First-principles data

[DFT-HSE06] Na₃AsS₄ (I4̄3m, No. 217): calculated band-gap energy = 2.7 eV
[DFT-HSE06] LaYTeO₆ (P3̄1c, No. 163): calculated band-gap energy = 5.2 eV